| crystal | space group | system | functional | remark | result |
|---|---|---|---|---|---|
| ZrSn4S2Se8 | P3m1 | neutral Sn vacancy (site 4 of 4), 45-atom cell, from the pure elements | SCAN+rVV10 | doubtful: it includes the strain energy of another functional's geometry | energy of formation 4.97 eV |
| A15 Mo3Si | Pm-3n | Hf substituting for Mo, 4.17% Hf | HSE06 | - | density of states within about 0.4 eV of the Fermi energy 0.376 states/eV per atom |
| intermetallic Ag3Al7 | C2/m | - | PBEsol | - | minimum optical phonon frequency ω_min at the Γ point (imaginary modes negative) 42.23 cm-1 |
| lanthanum chromium arsenide LaCrAs2 | R-3m | - | HSE06 | - | magnetization M 0.74 Bohr magnetons per atom |
| La2VAsO8 | I-4m2 | - | HSE06 | - | calculated band-gap energy 5.21 eV |
| Ni2AuZn | - | (100) film, about 8 Å thick (on the ordered crystal's own axes), with Pt for the outermost Au | HSE06 | doubtful: the cells may be in different spin or electronic states, so their differences needn't come from the stated change | work function 4.62 eV |
| A15 Ti3Ir | Pm-3n | - | vdW-DF3-opt2 | - | density of states within about 0.4 eV of the Fermi energy 1.353 states/eV per atom |
| Cd5OS4 | I-4m2 | (100) face, t_film = 6.1 Å | r2SCAN+D3(BJ) | doubtful: the cells may differ in a second way, such as a distortion that only some of them made, so their differences needn't come from the stated change | CBM depth below vacuum 4.35 eV |
| nickel boride Ni2B | Pnma | - | MS1 | - | density of states within about 0.4 eV of the Fermi energy 0.600 states/eV per atom |
| intermetallic YbCu4Cd | F-43m | - | HSE12 | doubtful | density of states within about 0.4 eV of the Fermi energy 0.393 states/eV per atom |
| Pb2VO2F5 | P-1 | - | PBEsol+DMFT | - | maximum long-time d-shell magnetic moment in the paramagnetic phase 0.000 μ_B; max. d-shell μ_inst 1.441 μ_B |
| Mo3Ge2Si4 | I4/mmm | - | PBEsol | - | calculated band-gap energy 0.00 eV |
| CsClF6 | R-3m | S substituting for Cl (SCl), 1/4 substitution | r2SCAN | - | net spin magnetic moment per cell 1 μ_B; maximum spin magnetic moment on a single atom 0.149 μ_B |
| tin phosphide SnP2 | Pa-3 | - | r2SCAN | - | density of states within about 0.4 eV of the Fermi energy 0.190 states/eV per atom |
| TiClI2 | Cmcm | neutral I monovacancy (VI), 32-atom simulation cell | r2SCAN+D3(BJ) | doubtful | net spin magnetic moment per cell 9 μ_B |
| MgCd3Zn2S6 | P31m | (10-10) surface, 6.0 Å film | r2SCAN+D4 | - | E_surf 0.54 J m-2 |
| Heusler FeCo2Ge | Fm-3m | Mg substituting for Co (MgCo), 1/16 substitution | r2SCAN+rVV10 | doubtful | spin polarisation near the Fermi level -4.20 % |
| Ta2PdS6 | C2/m | Ir substituting for Ta, 1 in 6 | HSE06+D3(BJ) | - | substitution energy 3.85 eV |
| Mn4GaC2As | P-6m2 | (11-20) face, t_film = 4.4 Å | r2SCAN | - | magnetization M 1.26 Bohr magnetons per atom |
| PdAsO4 | I4_1md | - | HSEsol | - | density of states within about 0.4 eV of the Fermi energy 0.270 states/eV per atom |
| intermetallic Y4RhNi | C2/c | (001) face, t_film = 10.1 Å | r2SCAN+rVV10 | - | work function 3.02 eV |
| intermetallic Nb2Pd | I4/mcm | (100) face, t_film = 12.6 Å | BEEF-vdW | doubtful: it includes the strain energy of another functional's geometry | E_surf 1.86 J m-2 |
| barium cadmium sulfide Ba2CdS3 | Pnma | P substituting for S (PS) (site 1 of 3), 1/24 substitution | r2SCAN | - | lattice parameter a 8.995 Å; unit cell dimension b 4.370 Å; unit cell dimension c 17.39 Å; mean distance between the dopant and its 2 nearest neighbours 2.560 Å; volume change per atom 0.214 % |
| intermetallic TaNb6Co6 | R-3m | - | PET-OMat-S (machine-learned potential) | - | C44 64.51 GPa; Poisson's ratio (Voigt–Reuss–Hill average) 0.311; speed of sound (longitudinal, polycrystalline) 5.559 km/s; S-wave velocity of the polycrystalline material 2.912 km/s; θD from elastic constants 398.2 K |